formula & symmetry & functional & modulus of rigidity [GPa] & tensile modulus [GPa] \\
\hline
SnThLiP$_{3}$ & P$\bar{3}$m1, #164 & r2SCAN+rVV10 & 25 & 63 \\
Al$_{3}$Be$_{2}$As$_{3}$Te$_{2}$ & Imm2, #44 & GGA-PBEsol & 39 & 98 \\
Cs3SbO4 & Pnma & r²SCAN & 11 & 30 \\
tetragonal Mn$_{3}$Ge & I4/mmm, #139 & r²SCAN & 84 & 204 \\
WHfC$_{2}$ & R$\bar{3}$m, #166 & r²SCAN & 224 & 543 \\
Ba$_{2}$PF & R$\bar{3}$m, #166 & r2SCAN+rVV10 & 18 & 47 \\
MgGe$_{2}$SeCl$_{4}$ & P3m1, #156 & r²SCAN & 8 & 21 \\
AlNiCo$_{3}$Si$_{3}$ & P1, #1 & r²SCAN & 124 & 313 \\
In$_{4}$Ni$_{3}$Rb & R$\bar{3}$m, #166 & r2SCAN+rVV10 & 25 & 61 \\
Y7PbN7 & P4/mmm, tetragonal & r²SCAN & 71 & 181 \\
Be$_{2}$CaN$_{2}$ & I4/mcm, #140 & r²SCAN & 58 & 151 \\
GaNaSi$_{2}$O$_{6}$ & Pbcn, #60 & r²SCAN & 76 & 193 \\